Computed values

At the ωB97M-V/SMD//B3LYP-D4 level, the first activated complex in the rupture of the Ge–Si linkage of GeH(SiH3)(OH)-SiH3 (cluster representing SiGe) by H2O with the participation of H3PO4 in the aqueous phase (3 further explicit waters, etchant at 1 mol/L, direct path with no adduct; at this point: Ge-O forms, Ge-Si breaks and H transfer) shows a Wiberg index of the scissile Ge–Si bond to the leaving group of 0.11, a charge of the central Ge in Knizia's intrinsic atomic orbital scheme of 0.96 e, a partial charge on the leaving silicon from intrinsic atomic orbital analysis of -0.28 e and a forming-bond Ge–O Wiberg index of 0.69. According to DD-r2SCAN, the V_La–N_O complex in rhombohedral LaAlO3 (space group R-3c) (lowest-energy configuration for each charge state) (remark: rough, as the host's stress is far from linear; not checked against measurements) has a relaxation volume at charge +1, Fermi level at the top of the valence band of 3.1 Å3 and a relaxation volume of the defect with charge +1, electron chemical potential at the CBM of 1.8 Å3. At the HSE06 level, the Si_Ga–Fe_Ga complex in beta-Ga2O3 (space group C2/m) (charge +1, spin 5/2, on the Ga site with 4 O at a mean 1.84 Å and the Ga site with 6 O at a mean 2.00 Å, about Cs symmetry, nucleus: O with 3 Ga at 1.87 to 2.09 Å and 1 Fe at 2.12 Å, 2.12 Å from the atom with the most spin, mean of 2 alike) shows a p contribution to the site's PAW-sphere spin magnetisation of 0.056 electrons. At the rev-vdW-DF2 level, an ordered monolayer of the phosphonic acid C6H2F5O3P (R-PO(OH)2 → RPO3H* + H*, R = pentafluorophenyl, H* on a surface anion) on HfO2(001) (monoclinic, clean surface) (grafting density 1.9 molecules/nm², 1 per simulation cell) (remark: protons moved, so the layer isn't quite the equation's product; includes a rearrangement of the surface; the reference surface relaxed to a lower form) shows a number of adsorbate–surface bonds averaged over the molecules of 4 per molecule and a mean molecule–substrate oxygen–hafnium bond distance of 2.22 Å.